formula, space group, system, method, remark, result, measured
Cr2C, R-3m, "(11-20) surface, 6.9 Å film", DFT (PBEsol), -, calculated electronic band gap 0.00 eV, -
alpha-MoNiO4, -, "In_Ni (site 2 of 2), 1-in-4 replacement", hybrid DFT (HSE06), -, calculated widest gap in the density of states around EF 3.170 eV; calculated HOMO-LUMO energy gap ΔEHL 0.000 eV; total magnetic moment per cell 5 μB; largest single-site spin moment (m_max) 1.749 μB, undoped MoNiO4 (C2/m): band gap 2.2 eV
2H-Si, -, "Au_Si, 1-in-48 replacement", hybrid DFT (HSE06), -, calculated HOMO-LUMO energy gap ΔEHL 0.000 eV; total magnetic moment per cell 1 μB; largest single-site spin moment (m_max) 0.087 μB, -
NiCN2, Cmcm, "As_N, 1-in-16 replacement", vdW-DF2, -, total magnetic moment per cell 0.002 μB; largest single-site spin moment (m_max) 1.209 μB, -
Zr4Ta2C5, C2/m, -, HSEsol, -, density of states within about 0.4 eV of the Fermi energy 0.233 states/eV per atom, -
Sn3Zr2S10, P-3m1, "Bi_Sn (site 2 of 2), 1-in-9 replacement", RS-DDH, doubtful, total magnetic moment per cell 0.500 μB; largest single-site spin moment (m_max) 0.049 μB, -
(010)-oriented SnIn2TeO8 surface, Cmmm, thickness t = 10.5 Å, HSE12s+SOC, -, E_vac − E_VBM 8.81 eV, -
Ba5Bi2OTe, P4/mmm, -, r2SCAN+SOC, -, calculated widest gap in the density of states around EF 0.276 eV; calculated HOMO-LUMO energy gap ΔEHL 0.276 eV, -